We ran PBE0-D3(BJ)/SMD//B3LYP-D4 on the aqueous cleavage of the Sn-O bond of Sn(CH3)(OH)2-OSn(OH)2CH3 (a cluster model of a tin-oxo resist) by Cl⁻ (3 further explicit waters, etchant at 1 mol/L, a path on which the metal first binds the new group) (remark: this method missed its lab check; in ωB97M-V/SMD it lies below a neighboring minimum, so is no barrier from that side; includes the metal's uptake of water; the metal may hold too few waters; forms with a further bridge, which can be much lower, were left out) and found that its Gibbs energy of the first transition state relative to the separated reactants (Sn-Cl forms, 25 °C) is 12.5 kJ/mol.

When the aqueous oxidation of the Si-C bond of Si(OSiH3)3-CH3 (a cluster model of a low-k organosilicate) by peracetic acid (3 further explicit waters, etchant at 1 mol/L, multistep oxidation) is calculated with ωB97M-V/SMD//B3LYP-D4 (remark: this method missed its lab check; in ωB97M-V/SMD it lies below a neighboring minimum, so is no barrier from that side), the Gibbs energy of the first transition state relative to the separated reactants (Si-O forms and 3 H transfers, 25 °C) is 93.2 kJ/mol.

When the aqueous cleavage of the Si-O bond of SiF3-OSiF3 (a cluster model of SiO2) by HF2⁻ (3 further explicit waters, etchant at 1 mol/L, associative path) is calculated with ωB97M-V/SMD//B3LYP-D4 (remark: this method missed its lab check; no saddle was found, so a constrained structure stands in for it), the Gibbs energy of the first transition state relative to the separated reactants (Si-O forms and H transfer, 25 °C) is 56.0 kJ/mol.

When the aqueous cleavage of the Si-O bond of Si(OH)3-OSi(OH)F2 (a cluster model of SiO2) by acid hydrolysis with H3O⁺ (3 further explicit waters, etchant at 1 mol/L, associative path) is calculated with r2SCAN-D4/SMD//B3LYP-D4 (remark: this method missed its lab check; in ωB97M-V/SMD it lies below a neighboring minimum, so is no barrier from that side; probably too high, as the hydronium must stay beside the bond), the Gibbs energy of the first transition state relative to the separated reactants (Si-O forms, 25 °C) is 62.8 kJ/mol, the Gibbs energy of the second transition state relative to the separated reactants (H transfer, 25 °C) is 77.9 kJ/mol and the Gibbs energy of the third transition state relative to the separated reactants (Si-O breaks and H transfer, 25 °C) is 79.1 kJ/mol.

When Si–O bond cleavage in SiH₃–OSiH₃ (hydrogen silsesquioxane cluster model) by HF with H₃O⁺ in aqueous solution (3 further explicit waters, etchant at 1 mol/L, its parts already together, associative path) is calculated with PBE0-D3(BJ)/SMD//B3LYP-D4 (remark: this method missed its lab check; in ωB97M-V/SMD it lies below a neighboring minimum, so is no barrier from that side), the Gibbs energy of the first transition state relative to the separated reactants (Si-F forms and 2 H transfers, 25 °C) is 54.4 kJ/mol and the Gibbs energy of the second transition state relative to the separated reactants (H transfer, 25 °C) is 49.6 kJ/mol.

We ran ωB97M-V/C-PCM//B3LYP-D4 on the aqueous cleavage of the Si-Cl bond of SiH(SiH3)2-Cl (a cluster model of silicon after a halogen's etch) by water (helped by HF) (3 further explicit waters, etchant at 1 mol/L, associative path) (remark: this method missed its lab check; no saddle was found, so a constrained structure stands in for it) and found that its Gibbs energy of the first transition state relative to the separated reactants (Si-O forms, 25 °C) is 42.1 kJ/mol.

When water-induced Si–O bond scission in aqueous SiF₃-OSi(OH)F₂ (a molecular model of SiO₂) (3 further explicit waters, in pure water, associative path) is calculated with ωB97M-V/SMD//B3LYP-D4 (remark: this method missed its lab check; no saddle was found, so a constrained structure stands in for it; in ωB97M-V/SMD it lies below a neighboring minimum, so is no barrier from that side), the Gibbs energy of the first transition state relative to the separated reactants (Si-O forms, 25 °C) is 12.2 kJ/mol.

When the aqueous cleavage of the Si-Si bond of SiH(OSiH3)(SiH3)-SiH3 (a cluster model of silicon's native oxide) by F⁻ (3 further explicit waters, etchant at 1 mol/L, associative path) is calculated with ωB97M-V/C-PCM//B3LYP-D4 (remark: this method missed its lab check; no saddle was found, so a constrained structure stands in for it), the Gibbs energy of the first transition state relative to the separated reactants (Si-F forms, 25 °C) is 45.1 kJ/mol, the Gibbs energy of the second transition state relative to the separated reactants (Si-Si breaks, 25 °C) is 56.1 kJ/mol and the Gibbs energy of the third transition state relative to the separated reactants (Si-O forms, 25 °C) is 59.9 kJ/mol.

We ran PBE0-D3(BJ)/SMD//B3LYP-D4 on the aqueous cleavage of the Si-N bond of SiF3-NHSiH3 (a cluster model of silicon nitride) by water (helped by H3PO4) (3 further explicit waters, etchant at 1 mol/L, associative path) (remark: this method missed its lab check; no saddle was found, so a constrained structure stands in for it) and found that its Gibbs energy of the first transition state relative to the separated reactants (Si-O forms, 25 °C) is 27.8 kJ/mol and its Gibbs energy of the sixth transition state relative to the separated reactants (Si-N breaks, 25 °C) is 1.5 kJ/mol.

When Si-O bond breaking by H₃PO₄(aq) in SiO₂ modeled as a Si(OSiH₃)₃-OSiH₃ cluster (3 further explicit waters, etchant at 1 mol/L, associative path) is calculated with ωB97M-V/C-PCM//B3LYP-D4 (remark: this method missed its lab check; in ωB97M-V/SMD it lies below a neighboring minimum, so is no barrier from that side), the Gibbs energy of the first transition state relative to the separated reactants (Si-O forms, 25 °C) is 62.2 kJ/mol and the Gibbs energy of the third transition state relative to the separated reactants (Si-O breaks, 25 °C) is 73.2 kJ/mol.

We ran r2SCAN-D4/SMD//B3LYP-D4 on HF₂⁻-mediated Ge–Si bond scission in the SiGe model cluster GeF₃-SiH₃ in water (3 further explicit waters, etchant at 1 mol/L, associative path) (remark: this method missed its lab check; no saddle was found, so a constrained structure stands in for it) and found that its Gibbs energy of the first transition state relative to the separated reactants (Ge-F forms, 25 °C) is 25.1 kJ/mol.

We ran ωB97M-V/C-PCM//B3LYP-D4 on Ge(SiH₃)₂F-H + HF (Ge-H cleavage in water, SiGe cluster model) (3 further explicit waters, etchant at 1 mol/L, associative path) (remark: this method missed its lab check; in ωB97M-V/SMD it lies below a neighboring minimum, so is no barrier from that side) and found that its Gibbs energy of the first transition state relative to the separated reactants (Ge-F forms and H transfer, 25 °C) is 46.6 kJ/mol.

We ran r2SCAN-D4/SMD//B3LYP-D4 on the aqueous cleavage of the Si-O bond of Si(OH)3-OSiH3 (a cluster model of SiO2) by water (helped by NH4⁺) (3 further explicit waters, etchant at 1 mol/L, associative path) (remark: this method missed its lab check; in ωB97M-V/SMD it lies below a neighboring minimum, so is no barrier from that side) and found that its Gibbs energy of the first transition state relative to the separated reactants (Si-O forms and H transfer, 25 °C) is 64.7 kJ/mol, its Gibbs energy of the second transition state relative to the separated reactants (H transfer, 25 °C) is 74.9 kJ/mol and its Gibbs energy of the third transition state relative to the separated reactants (Si-O breaks, 25 °C) is 76.9 kJ/mol.

We ran DLPNO-CCSD(T)/CBS//B3LYP-D4 plus ωB97M-V/SMD solvation on the aqueous cleavage of the Ge-O bond of GeH3-OH by HF (3 further explicit waters, etchant at 1 mol/L, associative path) (remark: this method missed its lab check; in ωB97M-V/SMD it lies below a neighboring minimum, so is no barrier from that side) and found that its Gibbs energy of the first transition state relative to the separated reactants (Ge-F forms and 2 H transfers, 25 °C) is 82.7 kJ/mol and its Gibbs energy of the second transition state relative to the separated reactants (2 H transfers, 25 °C) is 83.9 kJ/mol.

We ran ωB97M-V/SMD//B3LYP-D4 on the aqueous cleavage of the Si-O bond of Si(OSi(OH)3)2F-OSi(OH)3 (a cluster model of SiO2) by water (helped by H3PO4) (3 further explicit waters, etchant at 1 mol/L, associative path) (remark: this method missed its lab check; in ωB97M-V/SMD it lies below a neighboring minimum, so is no barrier from that side) and found that its Gibbs energy of the first transition state relative to the separated reactants (Si-O forms, 25 °C) is 52.4 kJ/mol, its Gibbs energy of the second transition state relative to the separated reactants (H transfer, 25 °C) is 55.1 kJ/mol and its Gibbs energy of the third transition state relative to the separated reactants (H transfer, 25 °C) is 54.6 kJ/mol.

When Si-Cl cleavage by HF₂⁻(aq) in SiH₃-Cl (3 further explicit waters, etchant at 1 mol/L, associative path) is calculated with DLPNO-CCSD(T)/CBS//B3LYP-D4 plus ωB97M-V/SMD solvation (remark: this method missed its lab check; no saddle was found, so a constrained structure stands in for it), the Gibbs energy of the first transition state relative to the separated reactants (Si-F forms, 25 °C) is 26.3 kJ/mol and the Gibbs energy of the second transition state relative to the separated reactants (Si-Cl breaks, 25 °C) is -7.5 kJ/mol.

We ran r2SCAN-D4/SMD//B3LYP-D4 on SiH₃-Cl + H₃O⁺(aq) (acid hydrolysis, Si–Cl cleavage) (3 further explicit waters, etchant at 1 mol/L, associative path) (remark: this method missed its lab check; no saddle was found, so a constrained structure stands in for it; probably too high, as the hydronium must stay beside the bond) and found that its Gibbs energy of the first transition state relative to the separated reactants (Si-O forms, 25 °C) is 52.0 kJ/mol.

When the aqueous cleavage of the Mo-O bond of MoO2(OH)-OMoO2OH (a cluster model of MoO3) by H2O2 (keeping its O-O bond) (3 further explicit waters, etchant at 1 mol/L, a path on which the metal first binds the new group) is calculated with ωB97M-V/C-PCM//B3LYP-D4 (remark: this method missed its lab check; no saddle was found, so a constrained structure stands in for it; includes the metal's uptake of water; the metal may hold too few waters; forms with a further bridge, which can be much lower, were left out), the Gibbs energy of the first transition state relative to the separated reactants (Mo-O forms, 25 °C) is 43.6 kJ/mol.

We ran PBE0-D3(BJ)/SMD//B3LYP-D4 on the reaction GeH(GeH₃)F-GeH₃ + OH⁻ (Ge-Ge cleavage, aqueous, Ge cluster model) (3 further explicit waters, etchant at 1 mol/L, associative path) (remark: this method missed its lab check; no saddle was found, so a constrained structure stands in for it) and found that its Gibbs energy of the first transition state relative to the separated reactants (Ge-O forms, 25 °C) is 31.4 kJ/mol and its Gibbs energy of the second transition state relative to the separated reactants (Ge-Ge breaks, 25 °C) is 68.6 kJ/mol.

We ran LC-ωPBE-D3(BJ)/SMD//B3LYP-D4 on Si–H bond cleavage in SiH₂F-H by H2O in aqueous solution (3 further explicit waters, in pure water, associative path) (remark: this method missed its lab check; no saddle was found, so a constrained structure stands in for it; in ωB97M-V/SMD it lies below a neighboring minimum, so is no barrier from that side) and found that its Gibbs energy of the first transition state relative to the separated reactants (Si-O forms, 25 °C) is 18.1 kJ/mol.

When the aqueous cleavage of the Si-O bond of Si(OH)-O at a corner of the cube Si8O12, whose other corners bear H (a cluster model of SiO2) by HF (3 further explicit waters, etchant at 1 mol/L, associative path) is calculated with PBE0-D3(BJ)/SMD//B3LYP-D4 (remark: this method missed its lab check; in ωB97M-V/SMD it lies below a neighboring minimum, so is no barrier from that side), the Gibbs energy of the first transition state relative to the separated reactants (Si-F forms, 25 °C) is 38.6 kJ/mol.

We ran ωB97M-V/C-PCM//B3LYP-D4 on the aqueous oxidation of the Si-C bond of SiF3-CH3 (a cluster model of a low-k organosilicate) by H2SO5 (3 further explicit waters, etchant at 1 mol/L, its parts already together, multistep oxidation) (remark: this method missed its lab check; in ωB97M-V/SMD it lies below a neighboring minimum, so is no barrier from that side) and found that its Gibbs energy of the first transition state relative to the separated reactants (Si-O forms and H transfer, 25 °C) is 86.0 kJ/mol.

When the H₃O⁺-assisted cleavage of the Si–N bond of SiF₃-NHSiH₃ (a Si3N4 model cluster) by H₃PO₄ in water (3 further explicit waters, etchant at 1 mol/L, its parts already together, associative path) is calculated with ωB97M-V/C-PCM//B3LYP-D4 (remark: this method missed its lab check; in ωB97M-V/SMD it lies below a neighboring minimum, so is no barrier from that side), the Gibbs energy of the first transition state relative to the separated reactants (Si-O forms, 25 °C) is 34.6 kJ/mol.

We ran ωB97M-V/C-PCM//B3LYP-D4 on the aqueous cleavage of the Si-Sn bond of SiF3-SnH3 (a cluster model of SiGeSn) by F⁻ (3 further explicit waters, etchant at 1 mol/L, associative path) (remark: this method missed its lab check; no saddle was found, so a constrained structure stands in for it) and found that its Gibbs energy of the first transition state relative to the separated reactants (Si-F forms, 25 °C) is 29.6 kJ/mol.